## wurtzite AlN (space group P63mc), Be_{Al} defect, charge 0, spin 1/2, about C3v symmetry, nucleus: N with 4 Al at 1.89 to 1.90 Å, 2.88 Å from the atom with the most spin, mean of 3 alike
DD-PBE0 on HSE06 geometries results
¹⁴N Fermi contact hyperfine constant: 3.49 MHz
¹⁴N anisotropic hyperfine constant b (A∥ = a + 2b): 2.46 MHz
¹⁴N quadrupole coupling constant e²qQ/h: 0.18 MHz
site spin magnetisation (Voronoi-cell integration): 0.042 electrons